r2SCAN+rVV10 gives Cl1 I1 Y1 in C2/m, no. 12 a nearest neighbours (Y–Cl) of 2.77 Å and a nearest neighbours (Y–I) of 3.10 Å.

r2SCAN gives Co1 P1 Ti2 in P2_1/m, no. 11 a nearest neighbours (Co–P) of 2.24 Å and a nearest neighbours (Ti–Co) of 2.48 Å.

r2SCAN predicts that Ga12 Rh1 Y4 in Im-3m, no. 229 has a nearest neighbours (Rh–Ga) of 2.50 Å, a nearest neighbours (Ga–Ga) of 2.78 Å and a nearest neighbours (Y–Ga) of 3.03 Å.

r2SCAN predicts that Ho2 N4 Pm1 Sm1 in P2/m, no. 10 has a nearest neighbours (Ho–N) of 2.45 Å, a nearest neighbours (Sm–N) of 2.51 Å and a nearest neighbours (Pm–N) of 2.52 Å.

r2SCAN+rVV10 gives C13H14O5 in P2_1, no. 4 a nearest neighbours (C–H) of 1.08 Å, a nearest neighbours (C–O) of 1.21 Å and a nearest neighbours (C–C) of 1.39 Å.

r2SCAN+rVV10 predicts that Pm2TeS2 in P-3m1 has a nearest neighbours (Pm–S) of 2.76 Å and a nearest neighbours (Pm–Te) of 3.35 Å.

r2SCAN+U gives Np2CmO6 in C2, no. 5 a nearest neighbours (Np–O) of 2.06 Å and a nearest neighbours (Cm–O) of 2.35 Å.

r2SCAN predicts that Au12 Ba1 in I4/mmm, no. 139 has a nearest neighbours (Au–Au) of 2.78 Å and a nearest neighbours (Ba–Au) of 3.34 Å.

r2SCAN predicts that As1 Bi1 Ga1 O6 in P-31c, no. 163 has a nearest neighbours (As–O) of 1.83 Å, a nearest neighbours (Ga–O) of 1.96 Å and a nearest neighbours (Bi–O) of 2.28 Å.

r2SCAN+rVV10 gives Bi3 In4 in R-3, no. 148 a nearest neighbours (In–Bi) of 3.11 Å.

r2SCAN+rVV10 gives K3 Se6 Sr2 U1 in C2/m, no. 12 a nearest neighbours (U–Se) of 2.78 Å, a nearest neighbours (Sr–Se) of 3.09 Å and a nearest neighbours (K–Se) of 3.23 Å.

r2SCAN gives Ag2PbTiF8 in P2/m a nearest neighbours (Ti–F) of 1.86 Å, a nearest neighbours (Ag–F) of 2.36 Å and a nearest neighbours (Pb–F) of 2.45 Å.